Calculated properties

the transition state of the gas-phase ligand exchange MoOF4 + SiH2Cl2 → MoOClF3 + SiH2ClF, singlet path; ωB97X-D3(BJ); Si-F distance (forming bond) 1.78 Å; Si-F Mayer bond order (forming bond) 0.65
gaseous SiFClBr2, name: dibromochlorofluorosilane; ωB97X-D3(BJ); Si-F distance 1.581 Å; Si-Cl distance 2.014 Å; Si-Br distance (center to ligand) 2.173 Å; Br-Si-Br angle 111 degrees; Br-Si-Cl angle 110 degrees; Br-Si-F angle 108 degrees
gaseous SiF3(NiPr2); PBE0-D3(BJ); Si-F distance (centre to ligand) 1.579 Å; Si-N distance (centre to ligand) 1.673 Å; intrinsic atomic orbital charge on the central Si 1.96 e; Bader charge on the central Si 3.29 e
intermediate in the aqueous cleavage of the Si-F bond of Si(OH)3-F by H3PO4, 3 further explicit waters, etchant at 1 mol/L, associative path; at this point: adduct; B3LYP-D4/C-PCM; Si-F distance (bond to the leaving group) 1.719 Å
second transition state in the aqueous cleavage of the Si-F bond of SiH2(SiH3)-F (a cluster model of silicon after a halogen's etch) by acid hydrolysis with H3O⁺, 3 further explicit waters, etchant at 1 mol/L, associative path; at this point: Si-F breaks and H transfer; B3LYP-D4/C-PCM; Si-F distance (bond to the leaving group) 2.101 Å; magnitude of the imaginary frequency 194 cm-1
second intermediate in the aqueous cleavage of the Si-F bond of Si(OSiH3)2(OH)-F (a cluster model of fluorinated SiO2) by water (helped by HF), 3 further explicit waters, etchant at 1 mol/L, associative path; at this point: adduct; B3LYP-D4/C-PCM; Si-F distance (bond to the leaving group) 1.740 Å
first transition state in the aqueous cleavage of the Si-F bond of Si(OSiH3)(OH)2-F (a cluster model of fluorinated SiO2) by water (helped by HF), 3 further explicit waters, etchant at 1 mol/L, associative path; at this point: Si-O forms and H transfer; B3LYP-D4/C-PCM; Si-F distance (bond to the leaving group) 1.697 Å; magnitude of the imaginary frequency 573 cm-1; Si-O distance (forming bond) 1.934 Å; angle between the forming bond and the bond to the leaving group 179 degrees
gaseous SiF2BrI⁻, doublet, anion of: bromodifluoroiodosilane; ωB97X-D3(BJ); Si-F distance (center to ligand) 1.621 Å; Si-Br distance 2.402 Å; Si-I distance 2.698 Å; Br-Si-F angle 98 degrees; Br-Si-I angle 156 degrees; F-Si-F angle 103 degrees
gaseous SiF2(NiPr2)⁻, singlet, anion of: (diisopropylamido)difluorosilicon; ωB97X-D3(BJ); Si-F distance (center to ligand) 1.691 Å; Si-N distance 1.793 Å; F-Si-F angle 94 degrees; F-Si-N angle 98 degrees